DFT-LDA run on molybdenum monoarsenide (MoAs) (P6₃/mmc, no. 194), (112̄0) face, 8.3 Å slab (remark: doubtful: it includes the strain energy of another functional's geometry) finished: surface energy = 2.12 J/m²
DFT-LDA run on Mo₃B₂ (P4/mbm, no. 127) (remark: doubtful: it includes the strain energy of another functional's geometry) finished: formation energy = -0.41 eV per atom
DFT (PBE) run on GaAlN2 (Pmn21), (100) surface, 4.8 Å film finished: surface energy = 2.01 J/m²
PET-MAD-S 1.6 (machine-learned potential) run on TiAg₄S₄ (I4̄2m, no. 121) finished: shear modulus (Hill average) = 13.97 GPa, Young's modulus (Hill average) = 37.96 GPa, elastic constant C11 = 80.73 GPa, elastic constant C12 = 43.77 GPa, elastic constant C13 = 32.77 GPa, elastic constant C33 = 45.92 GPa
HSEsol run on MoWS₃Te (P3m1, no. 156), substitutional antimony on the tellurium site, substitution level 1/4 finished: calculated widest gap near the Fermi level = 0.627 eV, calculated gap between filled and empty levels = 0.000 eV
PBE+D3(BJ) run on Bi₂Sb₂SeTe₅ (C2/m, no. 12) finished: formation energy = -0.21 eV per atom
PET-OMat-S (machine-learned potential) run on C2As2Te (P-3m1), S substituting for Te, 1 in 7 (remark: doubtful: it includes the strain energy of another functional's geometry) finished: substitution energy = -0.24 eV
DFT (PBE) run on Nb₃Ta₂N₅ (P6̄m2, no. 187), neutral niobium vacancy (site 1 of 2), 40-atom supercell finished: density of states within about 0.4 eV of the Fermi level = 0.235 states/eV per atom
DFT (PBE) run on AlGaO₃(010) (Cc, no. 9), 11.2 Å slab finished: electron affinity = 3.91 eV
DFT (r2SCAN) run on Ti₂SeS (Imm2, no. 44), neutral sulfur vacancy, 32-atom host supercell, chemical potentials taken from the elemental phases finished: formation energy = 4.89 eV
PET-OMAD-S (machine-learned potential) run on Cd₃Sc (P6₃/mmc, no. 194), neutral cadmium antisite on the scandium site, Cd-rich limit, 24-atom supercell finished: formation energy = 0.34 eV
SevenNet-l3i5 (machine-learned potential) run on Ni₂PtFe(112̄0) (P6̄m2, no. 187), 6.6 Å slab finished: surface energy = 1.99 J/m²
DFT (PBE) run on Nb4C2PS (P-6m2) finished: lattice constant a = 3.303 Å, lattice constant c = 11.64 Å, density = 6.928 g/cm³, mean distance to the nearest neighbour = 2.312 Å, shortest distance between two atoms = 2.203 Å
PET-OMat-S+D3(BJ) (machine-learned potential) run on Al₂Ga₂ScInN₆ (Cm, no. 8) finished: formation energy = -0.98 eV per atom
DFT (PBE) run on Co₂BaAsPO₈ (R3, no. 146) finished: net magnetic moment = 0.46 μB per atom
SevenNet-l3i5 (machine-learned potential) run on BN (P-6m2), neutral B vacancy (site 2 of 2), 36-atom cell, N-rich (remark: doubtful: it includes the strain energy of another functional's geometry) finished: formation energy = 7.59 eV
mBJ run on cubic lead(II) fluoride, substitutional antimony on the lead site, substitution level 1/8 finished: net spin moment of the cell = 1 μB, largest spin moment on one atom = 0.383 μB
DFT-LDA run on orthorhombic nickel monosilicide (Pnma, no. 62) finished: density of states within about 0.2 eV of the Fermi level = 0.290 states/eV per atom
PBE+D4+SOC run on AlGaIn₂S₆ (R3, no. 146) finished: volume = 19.7 Å³ per atom
DFT (r2SCAN) run on L10 CuNi (P4/mmm, no. 123) finished: volume = 10.9 Å³ per atom
DFT (PBE) run on Nb₂SrBaO₆ (P4/mmm, no. 123), neutral hydrogen interstitial, 30-atom supercell finished: density of states within about 0.4 eV of the Fermi level = 0.246 states/eV per atom
DFT-LDA run on MoW₂Si₆(001) (Immm, no. 71), 9.7 Å slab (remark: doubtful: it includes the strain energy of another functional's geometry) finished: surface energy = 3.16 J/m²
DFT (r2SCAN) run on Al5GaNP2As3 (Cm) finished: mean distance from Ga to its nearest neighbour = 2.216 Å, mean distance from Al to its nearest neighbour = 2.165 Å
Stillinger-Weber (force field) run on HgCd₃S₄ (Cm, no. 8) finished: volume = 24.9 Å³ per atom